formula, space group, method, remark, result
B2 MgLi, Pm-3m, MACE-MPA-0 (machine-learned potential), -, shear modulus (VRH average) 15.20 GPa; Young's modulus E in the Hill approximation 37.70 GPa; C11 32.36 GPa; C12 20.13 GPa; C44 27.48 GPa
InAs, Pmmn, LDA, doubtful: it includes the strain energy of another functional's geometry, energy relative to zinc blende 198.4 meV/atom